{"compound": "CrAl3O6", "space_group": "R3", "system": "at 1.5 GPa", "method": "GGA-PBE", "remark": "doubtful: the k-points may have missed a band edge, or a crossing of bands", "electron effective mass [m_0]": 2.77}
{"compound": "ordered Si0.5Ge0.5", "space_group": "C2/c", "system": "at 0.5 GPa", "method": "GGA-PBE", "remark": "doubtful", "electron effective mass [m_0]": 0.27}
{"compound": "LaScO3", "space_group": "P3m1", "method": "LAK", "electron effective mass [m_0]": 1.01}
{"compound": "ordered MgS0.2Se0.8", "space_group": "I-4m2", "method": "WC", "electron effective mass [m_0]": 0.19}
{"compound": "omeiite (OsAs2)", "space_group": "Pnnm", "system": "under biaxial strain of +1% in the (010) plane", "method": "GGA-PBE", "electron effective mass [m_0]": 0.30}
{"compound": "TiSiO4", "space_group": "P2", "system": "uniaxially strained by -1.2% along [010]", "method": "PBEsol+U", "electron effective mass [m_0]": 1.82}
{"compound": "SrNb2O6", "space_group": "P4/mmm", "system": "+2.25% biaxial strain in the (001) plane, other dimensions held", "method": "r2SCAN meta-GGA", "remark": "doubtful", "electron effective mass [m_0]": 0.44}
{"compound": "GeBi3SbTe7", "space_group": "P3m1", "method": "LDA (VWN)", "electron effective mass [m_0]": 0.10}
{"compound": "ScIn3O6", "space_group": "R3", "method": "GGA-PBEsol", "electron effective mass [m_0]": 0.27}
{"compound": "ordered Rb0.5K0.5CdF3", "space_group": "Fm-3m", "method": "GGA-PBE", "electron effective mass [m_0]": 0.44}
{"compound": "ordered YIn0.5Ga0.5O3", "space_group": "P-6m2", "system": "uniaxially strained by +1% along [1-100]", "method": "GGA-PBEsol", "electron effective mass [m_0]": 0.37}
{"compound": "Li2HfWSe6", "space_group": "R3", "method": "optB86b-vdW", "electron effective mass [m_0]": 0.81}
{"compound": "CaCdZnO3", "space_group": "P3m1", "method": "GGA-PBEsol", "electron effective mass [m_0]": 0.20}
{"compound": "Li6BiSbO8", "space_group": "P2", "method": "GGA-PBEsol", "electron effective mass [m_0]": 0.64}
{"compound": "Ga3Al3NAs5", "space_group": "Pmm2", "system": "under biaxial strain of -0.8% in the (001) plane", "method": "GGA-PBE", "remark": "doubtful", "electron effective mass [m_0]": 0.20}
{"compound": "ScAsO4", "space_group": "I-4", "system": "with the lattice vectors of ScPO4", "method": "revPBE+D3(BJ)-ATM", "remark": "doubtful", "electron effective mass [m_0]": 1.53}
{"compound": "ordered Ti0.5Zr0.5O2", "space_group": "R-3m", "method": "rSCAN", "remark": "doubtful", "electron effective mass [m_0]": 2.22}
{"compound": "ordered Ga1.5Al0.5O3", "space_group": "Cm", "system": "under biaxial strain of -1.5% in the (010) plane", "method": "GGA-PBEsol", "electron effective mass [m_0]": 0.28}
{"compound": "ordered Mg0.5Zn0.5GeO3", "space_group": "R3", "method": "DFT-LDA", "electron effective mass [m_0]": 0.29}
{"compound": "Ge2CO6", "space_group": "C2", "method": "DFT-LDA", "electron effective mass [m_0]": 0.52}
{"compound": "ordered Hf0.75Zr0.25O2", "space_group": "P-43m", "method": "rSCAN", "electron effective mass [m_0]": 1.08}
{"compound": "Ba3HfSn2O9", "space_group": "P4/mmm", "system": "with the lattice vectors of Ba3HfTi2O9", "method": "GGA-PBE", "electron effective mass [m_0]": 0.27}
{"compound": "phosgenite-type Pb2CO3Br2", "system": "at 2.5 GPa", "method": "GGA-PBEsol", "electron effective mass [m_0]": 0.51}
{"compound": "RbAlPBr", "space_group": "Cc", "system": "+1.5% (100) biaxial strain, out-of-plane dimension fixed", "method": "GGA-PBEsol", "electron effective mass [m_0]": 0.29}
{"compound": "ordered ZnS0.625Se0.375", "space_group": "P3m1", "method": "r2SCAN meta-GGA", "electron effective mass [m_0]": 0.17}
{"compound": "ordered Rb0.5Na0.5TaO3", "space_group": "P4/mmm", "method": "GGA-PBE", "remark": "doubtful", "electron effective mass [m_0]": 0.41}
{"compound": "WO3", "space_group": "P4/nmm", "system": "+1.5% (001) biaxial strain, out-of-plane dimension fixed", "method": "GGA-PBEsol", "remark": "doubtful", "electron effective mass [m_0]": 0.24, "expt.": "unstrained WO3 (P21/c): electron mass = 0.9 m_e (298 K, approximate value)"}
{"compound": "Ga5AlAs6", "space_group": "Cm", "system": "under biaxial strain of -1% in the (001) plane", "method": "r2SCAN meta-GGA", "electron effective mass [m_0]": 0.10}
{"compound": "TiO2", "space_group": "Fd-3m", "system": "under biaxial strain of -1.5% in the (110) plane", "method": "GLLB-SC", "electron effective mass [m_0]": 1.14, "expt.": "unstrained TiO2 (anatase, I41/amd): electron mass = 1 m_e (single crystal)"}
{"compound": "GaYN2", "space_group": "Pmc2_1", "method": "SCAN", "electron effective mass [m_0]": 0.25}
{"compound": "ZnCl2", "space_group": "R-3m", "method": "rev-vdW-DF2", "electron effective mass [m_0]": 0.36}
{"compound": "double perovskite Cs2CuBiCl6", "space_group": "Fm-3m", "system": "at 2 GPa", "method": "optB88-vdW", "electron effective mass [m_0]": 0.39}